Calculations on the band of the wag of CH2 bonded to C and Ru (the lower in wavenumber of 2 such; one mode per cell) at the reacting site after the step Ru(dmbd)(CO)3 → Ru(dmbd)(CO)2* + CO* (dmbd = 2,3-dimethylbutadiene) on pristine Mo(110) (cell area 1.1 nm²) with r2SCAN+rVV10 (remark: not checked against measurements; the product may have lower forms) yield an IR band intensity per simulation cell (electric field along the surface normal) of 0.0 km/mol.